Calculated properties

cyclo[CH(O)CHCHCHCHCH]* + O* → cyclo[CCH(O)CHCHCHCH]* + OH* on Ru(10-11) by RPBE//rev-vdW-DF2 → activation barrier from the separately adsorbed reactants 1.68 eV
VN (vanadium(III) nitride) (space group P-6m2, no. 187), Co diffusing by the vacancy mechanism, replacing nitrogen, with a nitrogen-site vacancy as its partner by r²SCAN (remark: this method missed its lab check; an upper bound; a lower path may be missing) → activation energy of diffusion at a fixed vacancy concentration 2.41 eV